| compound | case | theory | remark | adsorption energy (negative if bound) [eV] |
|---|---|---|---|---|
| trimethyl(pyrrolidino)silane adsorbed on α-cristobalite SiO2(101) with 4.9 single silanols per nm² | molecular adsorbate, areal density 0.61 nm⁻² | RPBE-D3//r²SCAN+rVV10 | the same calculation in r2SCAN+rVV10 missed its lab check | -1.04 |
| HCl on Si(110) terminated by one H atom per surface Si atom | molecular adsorbate, areal density 0.80 nm⁻² | rev-vdW-DF2//r²SCAN+rVV10 | not checked against measurements | -0.14 |
| HF(ads) on surface-fluorinated α-phase Al2O3(0001) with 15.3 bridging F per 100 Å² | molecular adsorbate, areal density 0.73 nm⁻² | ωB97M-V//r²SCAN+rVV10 | not checked against measurements | -0.13 |
| HCl adsorption complex on hydroxylated m-HfO2(-111) (2.3 terminal OH/nm², 2.3 bridging OH/nm², 2.3 H2O/nm²) | molecular adsorbate, areal density 0.76 nm⁻² | RPA+rSE@PBEsol//r²SCAN+rVV10 | not checked against measurements; at best metastable, as a reacted form is lower in r2SCAN+rVV10 | -0.32 |